First-principles data

AlPS₄ (I222, #23) was studied in r²SCAN+rVV10, where its c-axis electron effective mass equals 0.68 m0, its me*[010] equals 0.98 m0 and its a-axis electron effective mass equals 2.7 m0.

K₂PbBe₂F₈ (R3̄m, #166) was studied in r²SCAN, where its effective mass of conduction electrons within the a–b plane equals 1.2 m0 and its c-axis electron effective mass equals 2.3 m0.

KGdF4 (Pnma) was studied in r²SCAN, where its me*[010] equals 32 m0.

TlAgZrF₆ (P312, #149) was studied in r²SCAN, where its effective mass of conduction electrons within the a–b plane equals 0.73 m0 and its c-axis electron effective mass equals 0.97 m0.

Within r²SCAN+U, Ba4FeRh2O9 (P321) is found to have a c-axis electron effective mass of 0.78 m0.

AuOCl (R3̄, #148) was studied in r²SCAN, where its effective mass of conduction electrons within the a–b plane equals 1.6 m0 and its c-axis electron effective mass equals 0.79 m0.

Within r²SCAN+rVV10, C₁₀H₈N₄O₂ (P2₁/c, #14) is found to have an effective electron mass at 4° to the c direction of 17 m0 and a conduction-band effective mass 4° off the bc-plane normal of 45 m0.

Ca3MnI8 (R-3m) was studied in r²SCAN+U+rVV10, where its effective mass of conduction electrons within the a–b plane equals 0.47 m0 and its c-axis electron effective mass equals 2.2 m0.

Ra₂ScO₃F (I4mm, #107) was studied in r²SCAN, where its effective mass of conduction electrons within the a–b plane equals 0.45 m0 and its c-axis electron effective mass equals 0.59 m0.

Within r²SCAN+U, FeTaMoO6 (P42nm) is found to have an effective mass of conduction electrons within the a–b plane of 2.0 m0 and a c-axis electron effective mass of 32 m0.

Na₃ScAl₂Se₆ (C2/m, #12) was studied in r²SCAN, where its a-axis electron effective mass equals 0.56 m0, its me*[010] equals 0.61 m0 and its effective electron mass along c* equals 22 m0.

Within r²SCAN+rVV10, RuOClF (Imm2, #44) is found to have a me*[010] of 0.19 m0, an a-axis electron effective mass of 11 m0 and a c-axis electron effective mass of 31 m0.

Within r²SCAN+U, FeVMoO7 (P-1) is found to have an electron mass 47° off the a-axis of 3.4 m0, an effective electron mass at 41° to the c direction of 12 m0 and an electron effective mass at 35° from the normal to the ac plane of 36 m0.

Tl₂Cu₃(SeO₃)₆ (P1̄, #2) was studied in r²SCAN, where its electron mass 13° off the a-axis equals 2.6 m0, its electron effective mass at 17° from the normal to the ac plane equals 16 m0 and its effective electron mass at 14° to the c direction equals 34 m0.

Mg₂FeO₂(BO₃) ludwigite was studied in r²SCAN+U, where its c-axis electron effective mass equals 0.87 m0 and its a-axis electron effective mass equals 37 m0.

Ag₂Ni(BO₃)₂ (C2/m, #12) was studied in r²SCAN+U, where its a-axis electron effective mass equals 1.2 m0 and its me*[010] equals 4.9 m0.